DFT results

r2SCAN with a full core hole run on amorphous InGaZnO_x (In/Ga/Zn molar ratio 2/1/2), O atom (neighbours Ga at 1.88 Å (which has 5 O), Zn at 2.04 Å (4 O), In at 2.18 Å (4 O), In at 2.25 Å (6 O); 2.43 Å from the defect) at an O vacancy (charge +2; the missing O was bonded to 2 In and 1 Zn; nearest metals In at 1.7 Å, In at 2.4 Å, Zn at 2.8 Å, Ga at 3.1 Å and Zn at 3.5 Å), 1 eV smearing, energy calibration from the experimental ZnO peak position (remark: not checked against measurements; a learned potential made the glass) finished: O K-edge σ_abs at peak 1 of 2 = 1.13 Mb, oxygen K-edge photoabsorption cross section at peak 2 of 2 = 1.08 Mb
TASK run on O vacancy close to the GaN(0001)/HfO2 interface, interface 2, GaN (000-1) (N face)/amorphous HfO2, d = 3.5 Å into the HfO2, site bonded to 4 Hf atoms (remark: one site in one model; one charge is only metastable; the glass itself may hold the carrier; includes a wider rearrangement of the stack; a nearby site is lower; a lower state of another sort isn't counted; not converged with the cell's size; a lower structure may be missing; the same calculation in HSE06 missed its lab check) finished: (+2/0) charge transition level above the VBM of GaN = 3.63 eV
ωB97M-V/SMD//B3LYP-D4 run on Sn-O bond-breaking step in wet etching of SnO2 (modeled by the Sn(OH)3-OSn(OH)3 cluster) by liquid water, hydrolysis in pure H₂O, 3 explicit waters in addition to the reactants (remark: this method missed its lab check; the metal has fewer neighbors than in many solids, so may react far more easily than its film; the metal may hold too few waters; ωB97M-V's barriers on metals are below measured ones; forms with a further bridge, which can be much lower, were left out) finished: Δ‡G at 25 °C (greatest increase from the reactants or any preceding local minimum) = 47.2 kJ mol⁻¹, log10 of the Eyring rate constant per bond (s⁻¹) in pure water at 25 °C = 4.5
DFT (r2SCAN) run on GaAs, As on the Ga site complexed with Ga-site B, charge +2, Cs symmetry, local vibrational mode: the 2nd highest of 3 finished: Δω_harm (¹¹B→¹⁰B at defect B) = 22.7 1/cm